Q: What does r²SCAN+rVV10 give for ZnAs2O4 (P21/c)?
A: The in-plane electron effective mass is 0.69 mₑ, the electron density-of-states effective mass is 2.6 mₑ, the effective conduction band density of states (300 K) is 1.1e+20 per cm³, the energy separation between the two lowest conduction bands is 0.00 eV, the effective hole mass is 3.5 mₑ and the hole effective mass parallel to the layers is 3.4 mₑ.

Task: estimate the r²SCAN+rVV10 result for ScPoBr (Pmmn).
Answer: in-plane electron effective mass 0.78 mₑ, electron density-of-states effective mass 1.9 mₑ, effective conduction band density of states (300 K) 6.5e+19 per cm³, energy separation between the two lowest conduction bands 0.00 eV, effective hole mass 0.32 mₑ and hole effective mass parallel to the layers 0.22 mₑ